First-principles data

- (110)-oriented cubic U-Co compound UCo surface in I213, no. 199, 13.2 Å thick film: LDA (remark: doubtful: it includes the strain energy of another functional's geometry) surface formation energy 2.42 J m⁻²